Simulation summary

La5Ru2 in C2/c by r2SCAN -> ⟨q_Bader⟩(La) 0.81 e, ⟨q_Bader⟩(Ru) -2.01 e